| Compound | Symmetry | Method | V_zz(Se) [×10²¹ V/m²] | Asymmetry parameter η of the Se EFG tensor | V_zz(S) [×10²¹ V/m²] | Asymmetry parameter η of the S EFG tensor | Absolute value of the nuclear quadrupole coupling constant of sulfur [MHz] | max. NQR freq. (S) [MHz] |
|---|---|---|---|---|---|---|---|---|
| PbBi₂Se₂S₂ | R3̄m | r2SCAN+rVV10 | -3.19 | 0.00 | 1.61 | 0.00 | 2.71 | 1.35 |